## transition state of the gas-phase ligand exchange Ru(C2H5)Cp(CO)2 + TiCl4 → RuCpCl(CO)2 + Ti(C2H5)Cl3, singlet path
ωB97X-D3(BJ) results
Ti-C distance (forming bond): 2.11 Å
Ti-C Mayer bond order (forming bond): 0.98

## reaction TaH3Cp2(g) + 3 SiH2Cl2(g) → TaSi2(s) + SiCl2(g) + 5 C2H2(g) + 5/2 H2(g) + 4 HCl(g)
r2SCAN+rVV10//rev-vdW-DF2 results
remark: this method missed its lab check, putting depositions too far uphill
electronic reaction energy: 15.68 eV
reaction free energy with each gas at 1 bar (200 °C): 9.03 eV
reaction free energy with each gas at 1 bar (300 °C): 7.79 eV
reaction free energy with each gas at 1 bar (400 °C): 6.53 eV

## F-for-O substitution in amorphous Ga-Zn oxide with 1 Ga to every 2 Zn
HISS results
remark: a learned potential made the glass; not checked against measurements
standard deviation over sites of the reaction energy of filling the O vacancy (from ½F2, charge 0 when empty and +1 when filled, Fermi level at the conduction band minimum): 0.41 eV
standard deviation over sites of the reaction energy of filling the O vacancy (from ½F2, charge +2 when empty and +1 when filled, Fermi level at the conduction band minimum): 0.48 eV

## ZrSi2 (zirconium disilicide) (space group Cmcm), vacancy-mediated migration of Y, on Zr's site, paired with a vacancy of Zr, axes c < a < b
r2SCAN results
Bader charge of Y (in the lowest state): 1.49 e
magnetic moment of Y (in the lowest state): 0 μB
relaxation volume (in the lowest state): -0.6 Å³
shortest Y-Si distance (in the lowest state): 2.78 Å
shortest Y-Zr distance (in the lowest state): 3.61 Å

## hydroxylated (-111) face of monoclinic-phase ZrO2 bearing 4.5 bridging OH groups per square nanometer, adsorbed product of the step O-H* + GaMe3 → O-GaMe2* + CH4, coverage 0.75 per nm²
r2SCAN on r2SCAN+rVV10 geometries results
remark: the product may have lower forms
shift of the vacuum level by the adsorbate (relative to the adsorbate-free surface): 0.18 eV

## interface-adjacent O interstitial in the Al2O3/Al0.25Ga0.75N(0001) heterostructure, 4.8 Å into the Al0.25Ga0.75N from interface 1, the Ga face, (0001), of Al0.25Ga0.75N against Al2O3, bonded to 2 Al + 2 Ga at charge +2, bonded to 3 Al at charge -2
HSE06 results
remark: one site in one model; the defect moves or rebonds away from this site; this method missed its lab check
isotropic N-14 hyperfine coupling of the atom with the most spin (charge state +2): 13.4 MHz

## Si(111), with one H on each top Si atom, Br atom (bonded to Si of the surface; one of 2 alike) of reacted Br2 (split into 2 × Br (on Si)), coverage 0.87 per nm²
HSE06 ΔSCF on r2SCAN+rVV10 geometries results
remark: its lab check passed, but had no case like this; other products may be lower
core-level Br 3d5/2 binding energy (from the vacuum level of the adsorbate-free surface, calibrated to one measured line): 73.93 eV

## a single Zn adatom on Rh(100)
RPBE results
remark: the same calculation in r2SCAN+rVV10 missed its lab check on metal adatoms
adsorption energy from the free atom (negative if bound): -1.710 eV

## 3C-carborundum (space group F-43m), substitutional Mn on the Si site, net spin 2 μB at charge +1 and 3 μB at charge 0
HISS results
mass-weighted displacement ΔQ between the charge states (+1/0): 0.73 amu^½ Å
largest displacement of an atom between the charge states (+1/0): 0.08 Å

## Pd2Si (dipalladium silicide) (space group P-62m), Ge_i diffusion
RPBE on r2SCAN geometries results
remark: not checked against measurements
migration barrier (along [001]): 2.89 eV
upper bound on the migration barrier (in all three dimensions): 3.42 eV
solution energy at the highest saddle (against bulk Ge): 3.12 eV

## wurtzite AlN (space group P63mc), Hf on Al's site next to Zr on Al's site, charge +1, spin 1/2, about C1 symmetry, nucleus: N with 3 Al at 1.87 to 1.89 Å and 1 Zr at 2.10 Å, 2.1 Å from the atom with the most spin
HSE06 results
net p spin on the atom (in its PAW sphere): 0.019 electrons

## non-crystalline In-Zn oxide of metal composition In:Zn = 2:1, O atom (neighbours In at 2.05 Å (which has 5 O), In at 2.13 Å (4 O), In at 2.19 Å (5 O); 3.24 Å from the defect) at an O vacancy (charge 0; the missing O was bonded to 3 In and 1 Zn; nearest metals In at 2.0 Å, In at 2.1 Å, In at 2.5 Å, Zn at 2.8 Å and In at 3.0 Å), 1 eV broadening, energy scale calibrated to ZnO's measured peak
r2SCAN with half a core hole results
remark: such values missed their lab check; a learned potential made the glass; it may ionize in a larger cell
onset of the O K-edge absorption (where the cross-section reaches 0.25 Mb): 530.09 eV
centroid of the O K-edge absorption (over 528 to 548 eV): 538.04 eV
peak energy of the O K-edge absorption (1st of 2 peaks): 532.5 eV
peak energy of the O K-edge absorption (2nd of 2 peaks): 535.0 eV

## cubic BN (F-43m) with S/(S+N) = 1.56% (1.3×10²¹ cm⁻³), periodic array of neutral dopants, at the undoped r2SCAN lattice, no spin-orbit coupling
TASK on r2SCAN geometries results
remark: not checked against measurements
Fermi level above the conduction band edge (undoped host with as many electrons in rigid bands): 0.508 eV
density of states at the Fermi level (undoped host with as many electrons in rigid bands): 4.1e+21 per eV per cm³

## gas-phase ligand-exchange reaction TaH2I3 + SiH4 → TaH3I2 + SiH3I
ωB97X-D3(BJ) results
Ta-I distance (reacting bond in the first reactant): 2.60 Å
Ta-I Mayer bond order (reacting bond in the first reactant): 1.28
Hirshfeld charge on the Ta in the first reactant: 0.38 e
Si-H distance (reacting bond in the second reactant): 1.48 Å
Si-H Mayer bond order (reacting bond in the second reactant): 0.96
Hirshfeld charge on the Si in the second reactant: 0.29 e

## N_O near the a-HfO2/a-In3GaZn2O8 interface, 0.5 Å into the amorphous HfO2 from interface 1, at a site bonded to 2 Hf + 1 In + 1 Zn, Fermi level at the VBM of amorphous In3GaZn2O8, against N2 molecules and O2 molecules
r2SCAN results
remark: one site in one model; not converged with the cell's size; not checked against measurements
formation energy (charge +2): 3.91 eV

## reaction AlCpI2* → AlI2* + (Cp)* on Al-terminated NiAl(100)
rev-vdW-DF2 results
remark: this method puts whole depositions too far uphill; an adsorbate's ring lies on the surface, and has nearly left its metal; an adsorbate has partly split
reaction energy (each species adsorbed separately): -0.61 eV

## bare Ge(100) p(2×2) surface with tilted dimers, surface Ge atom (bonded to 3 Ge, and to Si of the adsorbate; 0.5 Å below the adsorbate-free surface's top heavy atom) beside reacted SiI4 (split into I2Si (on Ge) and 2 × I (on Ge)), coverage 0.78 per nm²
r2SCAN ΔSCF on r2SCAN+rVV10 geometries results
remark: its lab check passed, but had no case like this; a 3p hole stands in for the 3d one; other products may be lower
core-level Ge 3d5/2 binding energy (from the vacuum level of the adsorbate-free surface, calibrated to one measured line): 33.56 eV
core-level Ge 3d5/2 binding-energy shift (relative to the substrate's own line): -0.24 eV
initial-state part of the Ge 3d5/2 shift (relative to the substrate's own line): -0.26 eV
final-state (screening) part of the Ge 3d5/2 shift (relative to the substrate's own line): 0.02 eV

## wet chemical oxidation of the Cd-Te bond in CdTe (cluster model Cd(OH)(H2O)2-TeH) by aqueous Br2, 3 further explicit waters, etchant at 1 mol/L, multistep oxidation
ωB97M-V/SMD//B3LYP-D4 results
remark: this method missed its lab check; the vibrations don't confirm a saddle; a structure keeps a stray imaginary mode; includes the metal's uptake of water; the metal may hold too few waters
electronic energy of the fourth transition state relative to the separated reactants (Cd-Br forms and Cd-Te breaks): -241.4 kJ/mol

## amorphous phase of TeO2, reaction Te-O + NH3 → Te-NH2 + H-O of one molecule with one Te-O bond, at one 2.03 Å bond picked as typical, with the attacked Te bonded to 4 O, and the leaving O to 2 Te at an angle of 123° to the bond
rev-vdW-DF2 on r2SCAN+rVV10 geometries results
remark: the same calculation in r2SCAN+rVV10 missed its lab check on reaction energies; a learned potential made the glass; other bonds change too; the attacked bond doesn't fully break; the search may have missed a lower form
reaction energy (from the free gas and the empty glass, negative if favourable): 1.53 eV

## intermediate of the gas-phase reaction Hf(CH3)2Cp2 + HOSiH2OSiH2OH → Hf(OSiH2OSiH2OH)(CH3)2Cp + CpH, singlet, whose only reacting bonds are the old H-O and the new H-C; path: direct proton transfer from the second OH; second reactant: a molecular model of a pair of neighbouring silanols; surface modeled: silica
ωB97M-V//ωB97X-D3(BJ) results
remark: not checked against measurements
enthalpy at 298 K relative to the separated reactants: -42.1 kJ/mol

## hexagonal La2O3(0001) hydroxylated to 10.0 OH groups per nm², band of the antisymmetric La-O stretch of O bonded to Hf and three La (one mode per cell) at the reacting site after the step O-HfCl3* + H2O → O-HfCl2(OH)* + HCl (earlier: HfCl4 binds at O-H and loses Cl as HCl), 1.2 nm² cell
PBEsol results
remark: such values missed their lab check in r2SCAN+rVV10; one of several forms of this termination; the product may have lower forms; less sure, as it couples to atoms that were held
harmonic wavenumber: 415 cm-1

## c-diindium trioxide, H–N complex (H_i–N_O), net spin 1 μB at charge +1 and 0 μB at charge 0, in a metastable form at charge 0
HSE06 results
remark: one charge is never the lowest (negative U); the host also self-traps holes; such values missed their lab check
emission width at 0 K (hole capture at charge 0): 0.42 eV

## added La atom in a-Y2Si2O7, charge +3, mean over cells
r2SCAN results
remark: a learned potential made the glass
Bader charge of La (at the transition state of migration): 2.17 e
net spin moment (at the transition state of migration): 0.0 μB
distance from La to its nearest atom (at the transition state of migration): 2.19 Å
strain energy of the glass (at the transition state of migration): 7.80 eV

## amorphous oxide with a metal composition of In:Ga:Zn = 1:1:4, In atom (bonded to 5 O; to 6 O without the defect; 2.45 Å from the defect) at an O vacancy holding one H (charge -1; as H on metal; the missing O was bonded to 1 In and 3 Zn; nearest metals Zn at 1.7 Å, Zn at 1.9 Å, Zn at 2.0 Å, In at 2.4 Å and Zn at 3.6 Å)
LAK on r2SCAN geometries results
remark: such values missed their lab check, which had only other elements; a learned potential made the glass; it may ionize in a larger cell; metals trap two of the electrons, and in HSE06 such forms are almost never as stable as charge +1; includes a lasting rearrangement of the glass
quadrupole coupling C_Q of ¹¹⁵In: -232 MHz

## one Br atom on free-standing monolayer 1H-MoS2 with two S vacancies, one in each face and as close as they can be
transition-state theory on RPBE-D3(0) on r2SCAN+rVV10 geometries results
remark: not checked against measurements; bonds of the sheet break open; new bonds form within the sheet; the atom probably desorbs more easily than it passes; rough, by a factor of ten or more; no tunnelling
log10 of the rate of crossing the barrier through the sheet in s⁻¹ (from where it lands, 25 °C): -55.9
log10 of the rate of crossing the barrier through the sheet in s⁻¹ (from where it lands, 400 °C): -17.8

## NiAl(110)/O-terminated α-quartz SiO2(0001) coincidence interface with W substituted on Ni sites, one solute atom per 1.74 nm², matched at 15:8 surface cells, rotated by 30°, SiO2 strained by 2.9% and 0.8%
PBEsol results
remark: not checked against measurements; an idealized interface, with no sites tried inside the SiO2; the partner has distorted
segregation energy from a substitutional site in bulk NiAl (negative if bound) (most stable site): -1.17 eV

## a-InGaZnO4 cooled at a rate of 3 × 10¹² K/s, O atom (neighbours Ga at 1.90 Å (which has 4 O), Zn at 1.95 Å (4 O), In at 2.18 Å (5 O), In at 2.36 Å (6 O); 2.63 Å from the defect) at an O vacancy (charge 0; the missing O was bonded to 1 In, 1 Ga and 2 Zn; nearest metals Ga at 1.5 Å, Zn at 1.5 Å, In at 2.2 Å, Zn at 2.5 Å and Zn at 3.6 Å), 1 eV broadening, energy scale calibrated to ZnO's measured peak
r2SCAN with a full core hole results
remark: such values missed their lab check; a learned potential made the glass
onset of the O K-edge absorption (where the cross-section reaches 0.25 Mb): 532.24 eV
centroid of the O K-edge absorption (over 528 to 548 eV): 538.47 eV
peak energy of the O K-edge absorption (1st of 2 peaks): 534.4 eV
peak energy of the O K-edge absorption (2nd of 2 peaks): 537.8 eV

## (0001)-oriented wurtzite Al0.67Sc0.33N between shorted (110)-oriented molybdenum electrodes, 8 cation planes thick, ordered alloy with zigzag chains of the rarer cation, bcc Mo strained to fit the film, abrupt single-domain model, with Ta in place of the metal of the electrode's first plane at its top interface, at the bottom electrode
PBEsol with a finer k-mesh on r2SCAN+rVV10 geometries results
remark: the same calculation in r2SCAN+rVV10 missed its lab check; includes any change in the interface's bonding
change in the electron barrier on polarization switching (pointing away from the electrode minus toward it): -0.38 eV

## Co(CO)2(NO)* fragmentation step giving Co(CO)2* + NO* on a CoAl(110) slab with an Al/Co mixed termination
harmonic transition-state theory on r2SCAN+rVV10//rev-vdW-DF2 results
remark: the same calculation in rev-vdW-DF2 missed its lab check on barriers; a ligand is bound by another atom than usual; the energy of spin polarization is rev-vdW-DF2's; the slab's lower magnetic state isn't used
log10 of the backward rate constant in s⁻¹ (300 °C, per site at unit coverages): 4.6

## amorphous oxide with a metal composition of In:Ga:Zn = 3:1:1, O atom (bonded to 3 In at 2.04 to 2.10 Å), defect-free, quenched sample 6
HSE06 on r2SCAN geometries results
remark: such values missed their lab check; a learned potential made the glass
quadrupole coupling C_Q of ¹⁷O: 5.69 MHz

## monoclinic gallium sesquioxide, Li–Al complex (Li_Ga–Al_Ga), charge 0, spin 1, on the Ga site with 4 O at a mean 1.84 Å and the Ga site with 6 O at a mean 2.00 Å, about C1 symmetry, nucleus: Al with 6 O at 1.88 to 1.99 Å, part of the defect, 3.65 Å from the atom with the most spin
PBEsol on HSE06 geometries results
quadrupole coupling eQVzz/h of ²⁷Al: 2.78 MHz
net spin on the atom (in its Voronoi cell): -0.005 electrons

## oxidative addition Pt(CH2CHCH2)2(g) + H2O(g) → PtH(CH2CHCH2)2(OH)(g)
CCSD(T)//ωB97X-D3(BJ) results
remark: the same calculation in ωB97M-V missed its lab check on activation energies; part of the path wasn't followed, so the barrier may be higher; its basis overbinds saddles with such heavy atoms, so the barrier is probably too low
activation enthalpy at 298 K (from separated reactants, singlet path): 193.7 kJ/mol